DFT results

At the LDA level, polar orthorhombic (Pca21) ZrO2 with Ba on 3.12% of the cation sites and compensating vacancies on 1.56% of the O sites ((111) film at -1% biaxial strain, one quasi-random Zr31BaO63 cell, uniform polarization reversal with oxygen crossing the cation planes, through Pbcm) (remark: not checked against measurements) shows a switching barrier of 120.8 meV per formula unit, an energy of the reversed state relative to the start, with the dopants left in place of -2.6 meV per formula unit and a spontaneous polarization (half the charge switched along c) of 62.0 μC/cm². At the scalar-relativistic PBE0 level, the S + Ba system (two neutral atoms in free space) (lowest electronic state found, relative to the separate atoms) (remark: not checked against measurements) shows an interaction energy (2 Å apart) of -1.444 eV and an interaction energy (2.2 Å apart) of -3.731 eV. At the rev-vdW-DF2//r²SCAN+rVV10 level, atomic H adsorbed on Si(111), with one CH3 on each top Si atom (coverage 0.87 per nm², reacted: CH4 (with CH3 from the surface, unbound)) (remark: not checked against measurements; other products may be lower) shows a reactive adsorption energy from the gas (negative if exothermic) of -1.74 eV. At the optB88-vdW//rev-vdW-DF2 level, the reaction 7 Al(C2H5)3(g) + TiF4(g) → Al3Ti(s) + 4 Al(C2H5)2F(g) + 13 C2H4(g) + 13/2 H2(g) (remark: this method missed its lab check, putting depositions too far uphill) shows an electronic reaction energy of 10.13 eV, a reaction free energy with each gas at 1 bar (200 °C) of -1.26 eV, a reaction free energy with each gas at 1 bar (300 °C) of -3.27 eV and a reaction free energy with each gas at 1 bar (400 °C) of -5.25 eV. According to scalar-relativistic MP2, the N + Hg system (two neutral atoms in free space) (lowest electronic state found, head-on collision, by centre-of-mass energy) (remark: not checked against measurements) has a distance of closest approach (at 1000 eV) of 0.4798 Å and a distance of closest approach (at 3000 eV) of 0.3209 Å. According to r²SCAN+rVV10, Pca2_1 Hf0.5Zr0.5O2:(Y,Ge) with 6.25% Y and 3.12% Ge on the cation sublattice and 1.56% charge-compensating V_O on the O sublattice (stress-free, one quasi-random Zr15Hf14Y2GeO63 cell, uniform polarization reversal through the tetragonal structure) has a mean travel of the anions relative to the cations of 0.493 Å and an effective charge of an anion over its travel of -1.97 e. At the PW6B95-D3(BJ)//ωB97X-D3(BJ) level, the gas-phase reaction Hf(CH3)2Cp2 + HOSiH2OSiH2OH → Hf(OSiH2OSiH2OH)(CH3)2Cp + CpH (second reactant: a molecular model of a pair of neighbouring silanols; surface modeled: silica) (remark: not checked against measurements; the new group bends back onto the metal, which a surface may not allow) shows a reaction enthalpy at 298 K of -11.6 kJ/mol. According to transition-state theory on optB88-vdW//r²SCAN+rVV10, the reaction MoCl5 → MoCl4* + Cl* on bare NiAl(110) (0.92 nm² cell, gas at 10 Pa) (remark: r2SCAN+rVV10 missed its lab check on sticking probabilities; a higher saddle may lie on the way; an upper limit; no saddle was found) has a log10 of the reaction probability per collision (250 °C) of 0.0. At the ωB97M-V//ωB97X-D3(BJ) level, the reaction TiF2(NH3)⁺(g) → TiF2(g) + NH3⁺(g) (remark: not checked against measurements) shows a dissociation energy at 0 K of 4.88 eV. According to r²SCAN+rVV10, methoxo(methyl)bis(methylcyclopentadienyl)hafnium adsorbed on methylated a-SiO2 (SiOCH model) with 2.8 Si-CH3 and 1.4 OH per nm² (1.45 nm² cell) (remark: one patch of a glass that a learned potential made; the slab may have a lower form) has a change in the cell's dipole moment on adsorption (positive if its positive end points outward) of 0.18 e Å, a zero-point correction to the adsorption energy of 0.07 eV and a harmonic entropy of adsorption (250 °C, 1 bar) of -240 J/(mol K). At the ωB97M-V/SMD//B3LYP-D4 with 12 explicit outer waters level, the aqueous equilibrium [Ce(H2O)9]⁴⁺ + NH3 ⇌ [Ce(NH3)(H2O)8]⁴⁺ + H2O (remark: this method missed its lab check; the method's mean absolute error on like measurements is 1.8 log units) shows a log10 of the binding constant at 25 °C of 1.1 and a standard Gibbs energy of reaction at 25 °C of -6.3 kJ/mol. According to a collision-limit estimate on CCSD(T)//PBE0-D3(BJ), the gas-phase reaction Lu(OEt)3 → Lu(OEt)2 + OEt (remark: not checked against measurements) has a log10 of an upper bound on the high-pressure rate constant in s⁻¹ (200 °C) of -31.4, a log10 of an upper bound on the high-pressure rate constant in s⁻¹ (300 °C) of -22.7 and a log10 of an upper bound on the high-pressure rate constant in s⁻¹ (400 °C) of -16.6. At the rev-vdW-DF2 level, the reaction Ta(NH3)Cl* → TaCl* + NH3* on N-terminated ε-TaN(10-11) (remark: this method missed its lab check) shows an activation barrier from the adsorbed reactant of 0.52 eV. According to HSE06//r²SCAN+rVV10, the reaction O(surface) + Cl2(g) → 2 Cl(surface) + 1/2 O2(g) on previously adsorbate-free (110) face of rutile-structure TiO2 in which 2 chlorine atoms take the place of each of 7.8 oxygen atoms per nm² (1.15 nm² cell) (remark: not checked against measurements; a rebuilt layer, which a real surface needn't reach; sensitive to the slab's thickness) has a mean reaction energy (from zero up to this coverage) of 0.68 eV. At the PBEsol on rescaled r²SCAN geometries level, the bound H–vacancy pair, with the vacancy on the V site, in trigonal divanadium nitride [P-31m] (remark: not checked against measurements) shows a log10 of the vacancies per host atom needed to trap half of the H (100 °C) of -3.1, a log10 of the vacancies per host atom needed to trap half of the H (400 °C) of -2.1 and a log10 of the vacancies per host atom needed to trap half of the H (800 °C) of -1.6. According to r²SCAN+rVV10, one Re atom on free-standing graphene with a single C vacancy whose 3 rim atoms are replaced by N (remark: not checked against measurements; a trap on the path costs more to leave; leaving the opening costs more) has a barrier to pass through the sheet from where it lands of 2.35 eV. According to rev-vdW-DF2, an ordered monolayer of the thiol C10H5F17S (R-SH → RS* + H*, R = 1H,1H,2H,2H-perfluorodecyl, H* on a surface anion) on (001) face of bare monoclinic WO3 (3.69 molecules per nm², 2 per cell) (remark: this kind of calculation missed its lab check; protons moved, so the layer isn't quite the equation's product) has a monolayer thickness (from the uncoated surface's top atom to the molecules', not counting H) of 13.1 Å. According to r²SCAN-D4/SMD//B3LYP-D4, the wet-etch step in which aqueous OH⁻ breaks the Si-O bond of the SiO2 cluster model Si(OH)2F-OSiH3 (2 further explicit waters, etchant at 1 mol/L, associative path) (remark: this method missed its lab check) has a Gibbs energy barrier at 25 °C (largest rise from the reactants or any minimum reached first) of 52.6 kJ/mol and a log10 of the Eyring rate per bond in s⁻¹ (25 °C, 1 mol/L of etchant) of 3.6. At the PBEsol on rescaled r²SCAN geometries (VASP) level, Rh on Ru's site at the intrinsic stacking fault on (111) in Ru [Fm-3m] (remark: not checked against measurements) shows a segregation energy (on the site nearest the fault plane, negative if bound) of 0.201 eV and a segregation energy (on the lowest site near the fault, negative if bound) of -0.019 eV. According to ωB97M-V//ωB97X-D3(BJ), the gas-phase dissociation TeH(vinyl)⁻ → TeH⁻ + C2H3 (remark: not checked against measurements; the ion is at best metastable) has a dissociation energy at 0 K of 0.26 eV. According to transition-state theory on rev-vdW-DF2//r²SCAN+rVV10, the reaction AlMe2(OiPr) → AlMe(OiPr)* + Me* (AlMe2(OiPr) = isopropoxodimethylaluminium) at a full inhibitor layer of acetic acid (bound by AcOH → C2H3O2* + ½ H2; 7.4 per nm²), less one molecule per cell, on bare W(110) slab (1.48 nm² cell, gas at 10 Pa) (remark: not checked against measurements; from a constrained structure, not a true saddle; the inhibitors move aside, over an unknown barrier; with estimated vibrations) has a log10 of the net rate per site in s⁻¹, ignoring competing reactions (150 °C) of -19.9, a log10 of the net rate per site in s⁻¹, ignoring competing reactions (250 °C) of -16.6 and a log10 of the net rate per site in s⁻¹, ignoring competing reactions (350 °C) of -14.4. At the HSE level, Cu3Al [Pmmn] (r2SCAN structure, axes a < c < b) shows a mean Fermi velocity of 12.7 ×10⁵ m/s. According to ωB97X-D3(BJ), an intermediate species formed as IrF6 and HCl undergo gas-phase protonolysis to IrClF5 and HF (quartet, whose only reacting bonds are the old Ir-F and the new H-F) has an entropy at 298 K and 1 bar relative to the separated reactants of -101.2 J/(mol K), a F-Cl distance (additional bond between the two reactants) of 2.38 Å, a F-Cl Mayer bond order (additional bond between the two reactants) of 0.20, a total Hirshfeld charge on the first reactant's atoms of -0.24 e and a net spin population on the first reactant's atoms of 2.15. According to r²SCAN-D4//ωB97X-D3(BJ), the LaCl2(C2H4)⁻ + Cl dissociation channel of electron attachment to an isolated LaCl3(C2H4) molecule (remark: not checked against measurements) has a thermochemical threshold energy at 0 K of 3.07 eV. At the GGA-PBEsol level, gold atoms randomly occupying aluminum lattice sites in cubic purple plague [Fm-3m] (5.8 per 100 lattice sites, or 9% of the Al sites) shows a density of 8.54 g/cm³ and a volume change from the perfect crystal with as many sites (uncertain by 0.5 points or more) of 1.0 %. At the r²SCAN ΔSCF level, Mg replacing In in zinc-blende indium phosphide [F-43m] (charge -1, atom: In with 4 P at 2.53 to 2.57 Å, 4.1 Å from the defect) (remark: such values missed their lab check, which had only other elements; one k-point can split like atoms by about 0.3 eV) shows a core-level In 3d binding-energy shift (relative to the perfect crystal) of -0.28 eV, an initial-state part of the In 3d shift (relative to the perfect crystal) of -0.29 eV and a final-state (screening) part of the In 3d shift (relative to the perfect crystal) of 0.01 eV. According to ωB97M-V/C-PCM//B3LYP-D4, the aqueous cleavage of the Si-Si bond of Si(OH)3-SiH3 (a cluster model of silicon) by HF (no further explicit waters, etchant at 1 mol/L, direct path with no adduct) (remark: this method missed its lab check) has a Gibbs energy of the reactant complex relative to the separated reactants (25 °C) of 5.2 kJ/mol, a Gibbs energy of the transition state relative to the separated reactants (Si-F forms, Si-Si breaks and H transfer, 25 °C) of 164.5 kJ/mol and a Gibbs energy of the product complex relative to the separated reactants (25 °C) of -138.6 kJ/mol. According to r²SCAN+rVV10, As replacing Cd in wurtzite cadmium selenide has a Bader charge of the As atom (defect charge +2) of 0.67 e and a Bader charge of the As atom (defect charge +1) of 0.68 e. According to ωB97M-V//ωB97X-D3(BJ), gaseous TiEtCl (name: chloro(ethyl)titanium) (remark: not a one-electron transition, so may not be a spectrum's first strong band) has a change in the cation's energy on relaxing from the neutral's geometry of -0.30 eV. At the r²SCAN level, Nb [Im-3m] (in tension along [100], other stresses relaxed) shows a distance between the Nb-Nb neighbours that the load stretches most (at 0% tensile strain) of 3.303 Å, a distance between the Nb-Nb neighbours that the load stretches most (at 1% tensile strain) of 3.336 Å, a distance between the Nb-Nb neighbours that the load stretches most (at 2.5% tensile strain) of 3.386 Å and a distance between the Nb-Nb neighbours that the load stretches most (at 5% tensile strain) of 3.469 Å. At the LAK on r²SCAN geometries level, an In atom (bonded to 6 O at 2.09 to 2.24 Å) in non-crystalline In-Ga oxide of metal composition In:Ga = 1:2 (defect-free, quenched sample 1) (remark: such values missed their lab check, which had only other elements; a learned potential made the glass) shows a quadrupole coupling C_Q of ¹¹⁵In of 167 MHz. At the LAK + Landauer transport level, B solute at the Cu Σ5(310)[001] STGB (fcc) (interstitial, 4.95 solute atoms per nm²) (remark: the same calculation in r2SCAN missed its lab check on pure metals' clean boundaries; may not be converged) shows a specific resistance added to the clean boundary's of 0.236 fΩ m², a specific resistance of 0.393 fΩ m², a mean electron reflection probability of 31.0 % and a Landauer conductance per area of 0.7877 ×10¹⁵ S/m².